DFT results

Calculations on ordered Rb0.5Li0.5HI2 in I222 with HSE06 (remark: without LO-TO splitting) yield a highest optical phonon frequency at Γ of 699 cm-1.

Calculations on Pt in P63/mmc with r2SCAN (remark: without LO-TO splitting) yield a highest optical phonon frequency at Γ of 183 cm-1.

With HSE06, we obtain for MnCo2Ge in Fm-3m (at 10 GPa) (remark: without LO-TO splitting) a highest optical phonon frequency at Γ of 305 cm-1.

With HSE06, we obtain for Au2CrO2 in P-3m1 (under biaxial strain of +0.5% in the (0001) plane) (remark: without LO-TO splitting) a highest optical phonon frequency at Γ of 599 cm-1.

With SevenNet-0 (machine-learned potential), we obtain for Ba2Mg3Al in R-3m (remark: without LO-TO splitting) a highest optical phonon frequency at Γ of 166 cm-1.

With SG4, we obtain for Sc2InGaO6 in P-3m1 (remark: without LO-TO splitting) a highest optical phonon frequency at Γ of 650 cm-1.

With SevenNet-0 (machine-learned potential), we obtain for LaCoNiB2 in I-4m2 (remark: without LO-TO splitting) a highest optical phonon frequency at Γ of 525 cm-1.

Calculations on CrB-type YSi in Cmcm (-1.5% uniaxial strain along [010]) with CHGNet 0.3.0 (machine-learned potential) (remark: without LO-TO splitting) yield a highest optical phonon frequency at Γ of 243 cm-1.